Simulation summary

At the r²SCAN+rVV10//rev-vdW-DF2 level, decomposition of adsorbed AlH(CH$_3$) to adsorbed AlH and adsorbed CH$_3$ on Al/Co-terminated CoAl(110) (remark: this method puts whole depositions too far uphill; the slab's lower magnetic state isn't used) shows a reaction energy relative to isolated adsorbed species, without coadsorbate interactions of 0.67 eV.

At the LAK on r²SCAN geometries level, a Zn atom (bonded to 3 O; to 4 O without the defect; 1.68 Å from the defect) at an O vacancy (charge 0; the missing O was bonded to 1 In and 3 Zn; nearest metals Zn at 1.7 Å, In at 1.9 Å, Zn at 1.9 Å, Zn at 2.2 Å and Zn at 3.0 Å) in amorphous In-Zn-O with In:Zn = 1:3 (remark: such values missed their lab check; a learned potential made the glass; it may ionize in a larger cell) shows a ⁶⁷Zn NMR quadrupolar coupling parameter C_Q of 16.9 MHz.

According to RPBE, Tl impurity at the Σ7 (321)[$\bar{1}$11] symmetric tilt grain boundary of face-centered cubic Au (one solute atom per 0.95 nm²) (remark: the same calculation in r2SCAN missed its lab check) has an E$_{seg}$,min (from a bulk Au substitutional site, negative if bound) of -0.45 eV.

At the RPBE//rev-vdW-DF2 level, the reaction Ti(CH3)Cl3(g) + 3 Al(CH3)3(g) → Al3Ti(s) + 7/2 C2H6(g) + 3 CH3Cl(g) (remark: this method missed its lab check, putting depositions too far uphill) shows a reaction energy without zero-point or thermal corrections of 0.64 eV, a ΔG at 200 °C with each gas at 1 bar of 0.64 eV, a ΔG at 300 °C with each gas at 1 bar of 0.57 eV and a ΔG at 400 °C with each gas at 1 bar of 0.52 eV.

According to PBEsol on HSE06 geometries, an O vacancy defect paired with an interstitial H atom (Vac$_{O}$–H$_{i}$) in corundum (Al$_2$O$_3$) (charge 0, spin 1/2, about C1 symmetry, nucleus: Al with 1 H at 1.81 Å and 5 O at 1.85 to 2.04 Å, 3.6 Å from the atom with the most spin) (remark: this charge is never the stable one; the isotropic part lacks core polarization) has an isotropic hyperfine parameter a for ²⁷Al of 46.1 MHz and a b(²⁷Al) = (A$_∥$ − A$_{iso}$)/2 of 3.39 MHz.

According to DD-r²SCAN, interstitial Si in β-Si3N4 (space group P63/m) (net spin 0 μB at charge -2 and 1 μB at charge -3) has a (-2/-3) CTL above the VBM of 5.53 eV and a (-2/-3) CTL below the CBM of 1.42 eV.

At the RPBE//rev-vdW-DF2 level, Al(CH$_3$)$_2$* dissociation into Al(CH$_3$)* and CH$_3$* on Mo(111) (remark: this method puts whole depositions too far uphill) shows a reaction energy relative to isolated adsorbed species, without coadsorbate interactions of 0.02 eV.

At the DFT (r2SCAN) level, an In atom (bonded to 6 O; 2.94 Å from the defect) at interstitial H (charge -1; as H on metal; nearest metals Zn at 1.5 Å, Ga at 2.5 Å, Ga at 2.7 Å, In at 2.9 Å and Ga at 3.0 Å) in a-InGaZnO$_4$ cooled at a rate of 3 × 10¹² K/s (remark: not checked against measurements; a learned potential made the glass; usually not the lowest form at this charge; includes a lasting rearrangement of the glass; without the cell's charged background, about 0.2 eV higher per unit of positive charge; with the core hole its sign may differ) shows an In 1s binding energy shift in the initial-state approximation, relative to the In mean in the pristine film of -0.20 eV and an initial-state contribution to the In 1s binding energy shift, referenced to the same atom with no defect present of -0.04 eV.

According to DFT (r2SCAN), an adatom of aluminum on the C2/m CuAl(20$\bar{1}$) surface with a top layer of both aluminum and copper (top atoms shifted to the lowest form found in the cut's own cell, cell with β = 125°) (remark: not checked against measurements; this form of the face wouldn't be stable in equilibrium) has a ΔE$_f$^eff vs. stoichiometric bulk at 300 °C of 0.35 eV.

According to r²SCAN on HSE06 geometries, interstitial Zr (Zr$_{i}$) in m-ZrO$_2$ (charge -1, spin 1/2, about C1 symmetry, nucleus: Zr with 7 O at 2.04 to 2.34 Å, 4.19 Å from the atom with the most spin) has a Voronoi spin population of the atom of -0.046 electrons.

At the DFT (r2SCAN) level, cleavage through a sheet of Ga on Al sites in the (111) plane of Al (space group Fm-3m) (3.63 Ga per nm² or 1 per 4 primitive cells of the plane, neutral cell, cut between atomic planes 2.30 Å apart) (remark: this method missed its lab check) shows a change in relaxed work of separation per Ga atom (bulk-to-surface segregation energy, negative if embrittling) of -0.26 eV and a relative change in relaxed cleavage energy compared with the pristine crystal of -8.1 %.

At the PBEsol ΔSCF on HSE06 geometries level, a Si atom (bonded to 3 O at 1.61 to 1.63 Å and 1 Si at 2.63 Å; 1.5 Å from the defect's centre; 3.4 Å into the amorphous SiO2 from the interface) at an O vacancy (charge 0; 2.7 Å into the amorphous SiO2 from the interface) in a stack of SiO$_2$ over Si$_3$N$_4$ (remark: atoms' shifts narrowly missed their lab check; one small model of the interface; the frozen core made Si's shifts 12% too large in test molecules; includes this model's interface dipole) shows a Si 2p core-electron binding energy shift (ΔCEBE), zeroed at the interior average of the amorphous Si$_3$N$_4$ film without the defect of 0.76 eV, an initial-state part of ΔE$_B$(Si 2p) w.r.t. the mean E$_B$ of interior sites in amorphous Si$_3$N$_4$ with the defect absent of 0.46 eV and a screening contribution to the Si 2p binding-energy shift with respect to the average inside the a-Si$_3$N$_4$ without the defect of 0.30 eV.

At the r²SCAN with half a core hole level, an O atom (neighbours Zn at 1.97 Å (which has 4 O), Zn at 1.99 Å (5 O), Zn at 2.00 Å (4 O), Ga at 2.04 Å (5 O)) in amorphous oxide with a metal composition of In:Ga:Zn = 3:1:2 (defect-free, quenched sample 2, 1 eV broadening, energy scale calibrated to ZnO's measured peak) (remark: not checked against measurements; a learned potential made the glass) shows a cross section at the 1st of 4 maxima in the O K-edge NEXAFS spectrum of 0.94 Mb, a σ$_{peak}$ (O K-edge, 2nd of 4 peaks) of 1.03 Mb, an O K-edge XANES intensity at the top of peak 3 of 4 (as a cross section) of 1.11 Mb and an oxygen K-edge X-ray absorption cross section at peak 4 of 4 of 0.49 Mb.

At the rev-vdW-DF2 level, the PtO$_2$/Pt(111) adsorption system shows a ZPE change on adsorption of 0.04 eV, a total net Bader charge summed over the adsorbate atoms of -0.66 e, a work function change upon adsorption at one adsorbate per 1.29 nm² of 0.00 eV and a highest unscaled harmonic adsorbate frequency ω$_{max}$ of 622 1/cm.

According to scalar-relativistic ωB97M-V, a single gas-phase pair of neutral Y atoms (lowest electronic state found, relative to the separate atoms) (remark: not checked against measurements) has a pair interaction energy at an interatomic distance of 2.2 Å of 0.704 eV, a pair interaction energy at an interatomic distance of 2.4 Å of 0.093 eV and a pair interaction energy at an interatomic distance of 2.6 Å of -0.378 eV.

At the rev-vdW-DF2//r²SCAN+rVV10 level, trichloro(cyclopentadienyl)hafnium adsorbed on a full inhibitor layer of butanethiol (bound by BuSH → C4H9S* + ½ H2; 6.1 per nm²), less one molecule per cell, on Cu (111), bare (1.48 nm² cell) (remark: not checked against measurements) shows an energy change on adsorption of the intact molecule (negative if bound) of -0.50 eV.

According to DFT (PBEsol), the open ledge with line direction [11$\bar{2}$] on the (111)-oriented surface of CoSi$_2$ (fluorite structure, unreconstructed, terrace ending in a whole Si-Co-Si layer, one layer high, from the vicinal (153) surface with terraces 5.6 Å wide, lowest-energy edge termination in PBEsol at midway chemical potentials, whose least coordinated atom is Si with 5 neighbours, with 1 more Si atom per period than the crystal and its terraces would have, for the Si atom with 6 neighbours within 2.76 Å) has a z − z$_{bulk}$ (z along the outward normal of the vicinal surface) of -0.11 Å and an average bond length change relative to bulk of -2.1 %.

According to r²SCAN+rVV10, an orthorhombic (Pca2_1) ZrO$_2$(001) ferroelectric capacitor with O-terminated RuO$_2$(100) electrodes at zero bias (8 cation planes thick, rutile RuO2 strained to fit the film, abrupt single-domain model, polarization counted from cubic fluorite, polarity named as it started, planes counted from the interface that the polarization points away from) (remark: not checked against measurements; the film's middle turned into the tetragonal phase; an electrode reconstructed) has a layer-projected DOS at the Fermi energy, cation layer 7 of 0.0026 per eV per cation and a layer-projected DOS at the Fermi energy, cation layer 8 of 0.047 per eV per cation.

At the ωB97M-V/C-PCM//B3LYP-D4 with no outer waters level, the binding of HF to [ReO$_2$F$_3$(HF)] in water to give [ReOF$_5$(H$_2$O)] (remark: not checked against measurements, and ωB97M-V/SMD's mean absolute error on binding constants is 8.1 log units) shows a log_10 K (25 °C) of -14.8.

At the DFT (LDA) level, rock salt Zn0.67Mg0.33O with Na on 4.17% of the cation sites and compensating vacancies on 2.08% of the O sites (stress-free, one quasi-random Zn30Mg16Na2O47 cell) (remark: not checked against measurements) shows an a-axis lattice parameter of 4.204 Å.

At the HSE06 + Boltzmann transport with a constant relaxation time level, spinel CuIr$_2$S$_4$ (r2SCAN structure) (remark: the same calculation in r2SCAN missed its lab check on Hall coefficients for a constant mean free path; the mean Hall coefficient's sign depends on the scattering that is assumed) shows a weak-field ordinary Hall coefficient at 295 K of -1.14 ×10⁻¹⁰ m³/C.

At the r²SCAN-D4//ωB97X-D3(BJ) level, gaseous RuBr3 (name: ruthenium tribromide) (remark: not checked against measurements) shows a vertical ionization potential of 8.84 eV, an electron affinity (vertical) of 2.82 eV, an adiabatic electron affinity (EA_a) of 3.44 eV and a vertical detachment energy (VDE) of the anion of 3.74 eV.

At the r²SCAN+rVV10 level, polar Pca2₁ orthorhombic HfO$_2$ ((111) film at -3% biaxial strain, uniform polarization reversal through the tetragonal structure) (remark: not checked against measurements; the tetragonal structure is distorted) shows a ferroelectric switching energy barrier of 49.3 meV per formula unit, a ½ΔP on switching, c-axis component of 60.0 μC cm⁻² and an out-of-plane spontaneous polarization of 36.2 μC cm⁻².

According to DFT (r2SCAN), a N substitutional (N$_{C}$) in cubic diamond (C) (charge +1) (remark: such values missed their lab check) has a C 1s core-electron binding energy shift ΔCEBE referenced to defect-free bulk (initial-state model, mean of 4 atoms at a distance of 1.6 Å from the defect centre) of 2.23 eV and a C 1s core-electron binding energy shift ΔCEBE referenced to defect-free bulk (initial-state model, mean of 12 atoms at a distance of 2.5 Å from the defect centre) of 0.97 eV.